When a Na-on-Ga substitution (Na_Ga) in β-gallium oxide (space group No. 12) (4i lattice site, nearest-neighbour shell of 6 O atoms, mean separation 1.99 Å) is calculated with DFT (r2SCAN), the nearest-neighbour Na–O distance, charge state 0 is 2.08 angstrom, the sodium displacement from the lattice site in the 0 charge state is 0.14 angstrom, the nearest-neighbour Na–O distance, charge state -1 is 2.10 angstrom, the sodium displacement from the lattice site in the -1 charge state is 0.05 angstrom, the nearest-neighbour Na–O distance, charge state -2 is 2.10 angstrom and the sodium displacement from the lattice site in the -2 charge state is 0.04 angstrom.

We ran DFT (r2SCAN) on a Na-on-Ti substitution (Na_Ti) in rutile titanium dioxide and found that its nearest-neighbour Na–O distance, charge state +1 is 2.11 angstrom and its sodium displacement from the lattice site in the +1 charge state is 0.11 angstrom.

When Na on Zr's site in HfZrO4 (space group P-1) (an ordered alloy) is calculated with DD-RSH-CAM, the nearest-neighbour Na–O distance, charge state +1 is 2.05 angstrom, the sodium displacement from the lattice site in the +1 charge state is 0.67 angstrom, the nearest-neighbour Na–O distance, charge state 0 is 2.15 angstrom, the sodium displacement from the lattice site in the 0 charge state is 0.29 angstrom, the nearest-neighbour Na–O distance, charge state -1 is 2.19 angstrom and the sodium displacement from the lattice site in the -1 charge state is 0.22 angstrom.

We ran DD-RSH-CAM on a Na interstitial (Na_i) in tetragonal lead titanate (space group No. 99) and found that its nearest-neighbour Na–O distance, charge state +1 is 2.20 angstrom.

We ran hybrid DFT (HSE06) on a Na interstitial (Na_i) in monoclinic tungsten trioxide (space group No. 14) and found that its nearest-neighbour Na–O distance, charge state +1 is 2.34 angstrom and its nearest-neighbour Na–O distance, charge state 0 is 2.34 angstrom.

We ran DFT (r2SCAN) on a Na-on-La substitution (Na_La) in A-type lanthanum oxide and found that its nearest-neighbour Na–O distance, charge state 0 is 2.24 angstrom, its sodium displacement from the lattice site in the 0 charge state is 0.37 angstrom, its nearest-neighbour Na–O distance, charge state -2 is 2.32 angstrom and its sodium displacement from the lattice site in the -2 charge state is 0.15 angstrom.

When Na on Hf's site in HfO2 (space group Pca21) is calculated with hybrid DFT (HSE06) (remark: this charge state isn't settled), the nearest-neighbour Na–O distance, charge state +1 is 2.06 angstrom, the sodium displacement from the lattice site in the +1 charge state is 0.33 angstrom, the nearest-neighbour Na–O distance, charge state -1 is 2.06 angstrom, the sodium displacement from the lattice site in the -1 charge state is 0.25 angstrom, the nearest-neighbour Na–O distance, charge state -3 is 2.17 angstrom and the sodium displacement from the lattice site in the -3 charge state is 0.07 angstrom.